Simulation summary

With DFT-r2SCAN, we obtain for a Zn atom (bonded to 5 O; to 4 O without the defect; 3.84 Å from the defect) at an O vacancy holding one H (charge +1; as H on metal; the missing O was bonded to 1 In, 1 Ga and 2 Zn; nearest metals Ga at 1.9 Å, In at 2.3 Å, Zn at 2.6 Å, Zn at 3.1 Å and In at 3.6 Å) in amorphous InGaZnO4 (remark: not checked against measurements; a learned potential made the glass; includes a lasting rearrangement of the glass; without the cell's charged background, about 0.2 eV higher per unit of positive charge; with the core hole its sign may differ) an initial-state Zn 1s core-level shift (CLS) from the mean Zn binding energy in the defect-free film of -0.42 eV and a Zn 1s binding energy shift in the initial-state approximation, relative to the same atom without the defect of -0.09 eV.